Calculated properties

RPBE//r²SCAN+rVV10 gives the etch step (*N)2(*NH)SiF + HF(g) + NH3(g) → (*N)(*NH)SiF2 + *NH + NH3(g) (HF breaking the Si-N back bond (to *N), with NH3 as the proton's relay) on (0001) face of beta-Si3N4 carrying 6.0 OH and 6.0 NH groups per square nanometer (periodic slab with a lateral area of 1.50 nm²) (remark: r2SCAN+rVV10 missed its lab check on barriers; a proton is already shared or passed in the adsorbed state; the surface is metastable, as it has a lower form) a barrier height ΔE‡ above the adsorbed pre-reaction complex of 1.32 eV.

r²SCAN+rVV10 gives the reaction O-SbBr2* + H2O → O-SbBr(OH)* + HBr (co-reactant's ligand exchange; following O-H* + SbBr3 → O-SbBr2* + HBr; the grafted Sb is bonded to one O of the surface) on alpha-cristobalite SiO2 (101) surface, single silanol coverage 4.9 /nm² (1.63 nm² slab cell) (remark: this method missed its lab check on barriers; a barrierless path may exist; a lower path may exist) a ΔE‡ (from the adsorbed state) of 0.93 eV, an energy of the transition state above the separated reactants of 0.17 eV, a reverse reaction barrier relative to the adsorbed product state of 0.01 eV and an effective energy barrier including the desorption step (largest climb from any state to any later state) of 1.28 eV.

RPBE//r²SCAN+rVV10 gives the etch step (*Ge)2(*GeH)Ge• + HCl(g) → (*Ge)2(*GeH)GeCl + H(g) (the dangling bond taking Cl from HCl) on hydrogen-passivated Ge(100)-2×1 surface with one hydrogen atom on each dimer atom (periodic slab with a lateral area of 1.28 nm²) (remark: r2SCAN+rVV10 missed its lab check on barriers; semilocal DFT tends to lower or remove radicals' barriers) a barrier height ΔE‡ above the adsorbed pre-reaction complex of 1.06 eV, a ΔETS vs. isolated reactants of 1.17 eV, an activation energy of the reverse reaction starting from the adsorbed products of 0.04 eV and an overall Ea (max. rise from any state to a later one, incl. desorption) of 1.17 eV.

rev-vdW-DF2 on r²SCAN+rVV10 geometries gives the reaction Zn-O + CH3OH → Zn-OCH3 + H-O of one molecule with one Zn-O bond in a-InGaZnO4 (for one 1.97 Å Zn–O bond chosen for a low-energy transition state, attacked Zn bonded to 4 O, leaving O bonded to 2 Zn and 2 In at 84°, 113° and 166° to that bond) (remark: barely checked against measurements; a learned potential made the glass; other bonds change too; probably about 0.2 eV too low, to judge by coupled cluster on molecules; the search is unsure in glasses with a metal; the highest of 2 saddles; includes the molecule's move from another atom, where it may react more easily; a higher saddle may lie on the way) a reaction barrier measured from the molecule's most stable state beside the bond of 0.02 eV.

HSE06-D3(BJ)//r²SCAN+rVV10 gives the reaction SiHCl* → SiCl* + H* (decomposition of an adsorbed fragment; the group's H moves to a surface Ge atom that is two bonds from its site) bridging the two atoms of one dimer (Ge and Ge) on Ge-terminated Si(001)-2×1, otherwise clean (periodic cell with a 2.36 nm² cross section) (remark: r2SCAN+rVV10 missed its lab check on barriers) an activation energy of 1.25 eV and a reverse barrier of 0.89 eV.

RPBE//r²SCAN+rVV10 predicts that the reaction Si2H6(g) → SiH3* + SiH3* (dissociative adsorption; SiH3 goes to the In atom and SiH3 to the Sb atom) at two bonded surface atoms (bare In and bare Sb) on clean (110) face of InSb (1.80 nm² slab cell) (remark: r2SCAN+rVV10 missed its lab check on barriers) has a ΔE‡ (from the adsorbed state) of 1.47 eV, an energy of the transition state above the separated reactants of 1.68 eV, a reverse barrier of 1.60 eV and a maximum uphill energy along the reaction pathway, from any state to any later one of 1.68 eV.

RPBE//r²SCAN+rVV10 gives the etch step (*Si)2(*SiF)SiF + HF(g) → (*Si)2SiF2 + *SiHF (HF breaking the Si-Si dimer bond) on dimer-reconstructed Si(100)-(2×1) surface with each dimer atom capped by one F (lateral cell area of 1.18 nm²) (remark: r2SCAN+rVV10 missed its lab check on barriers) a barrier height measured from the adsorbed state of 1.50 eV.

r²SCAN on r²SCAN+rVV10 geometries predicts that the reaction Ge-Ge + HCl → Ge-Cl + H-Ge of one molecule with one Ge-Ge bond in a-GeSe (at the bond with the lowest TS energy found) (remark: barely checked against measurements; a learned potential made the glass; probably about 0.2 eV too low, to judge by coupled cluster on molecules; the molecule may have easier ways to react; the attacked bond doesn't fully break) has a reaction barrier measured from the molecule's most stable state beside the bond of 0.67 eV.

rev-vdW-DF2//r²SCAN+rVV10 gives the reaction TiCl4 → TiCl3* + Cl* (dissociative adsorption) on unpassivated MgO(100) surface (1.41 nm² slab cell) (remark: r2SCAN+rVV10 missed its lab check on barriers; the saddle covers only part of the step) a ΔE‡ (from the adsorbed state) of 0.82 eV and an energy of the transition state above the separated reactants of -1.07 eV.

r²SCAN+rVV10 predicts that the reaction H2 → H* + H* (dissociative adsorption) on bare Al(111) surface (1.10 nm² slab cell) (remark: this method missed its lab check on barriers) has a ΔE‡ (from the adsorbed state) of 1.01 eV, an energy of the transition state above the separated reactants of 0.99 eV and a reverse barrier of 0.56 eV.

r²SCAN+rVV10 gives the reaction H* + Br* → HBr(g) (recombinative desorption) at the two atoms of one dimer (Ge-H and Sn-Br) on Ge(001)-(2×1), bare except at the reaction site (2.56 nm² slab cell) (remark: this method missed its lab check on barriers; a lower path may exist; other bonds change too; the saddle covers only part of the step; the saddle may be that of another motion) an activation energy of 1.97 eV, a ΔE‡_rev (referenced to an intermediate) of 1.96 eV and an effective energy barrier including the desorption step (largest climb from any state to any later state) of 2.00 eV.

ωB97M-V//r²SCAN+rVV10 predicts that the reaction CH3* + H* → CH4(g) (recombinative desorption) at two bonded surface atoms (Al-CH3 and Sb-H) on otherwise unpassivated AlSb(110) surface (1.61 nm² slab cell) (remark: r2SCAN+rVV10 missed its lab check on barriers) has an activation energy of 1.53 eV and a reverse reaction barrier relative to the adsorbed product state of 1.75 eV.